First-principles data

4H-SiC, vanadium incorporated on the Si sublattice neighboring Al incorporated on the Si sublattice, lowest-energy configuration for each charge state by DD-r²SCAN (remark: the pair may not be bound; not checked against measurements) → lowest diagonal component of the elastic dipole tensor in its principal axes, for charge state -2 and a Fermi level at the valence band edge (positive if it swells the crystal) 14.1 eV, middle eigenvalue of the elastic dipole tensor, charge state -2, EF at the valence band maximum (positive for lattice expansion) 14.1 eV, highest elastic dipole principal value for the defect with charge -2, Fermi level at the top of the valence band (expansion positive) 17.3 eV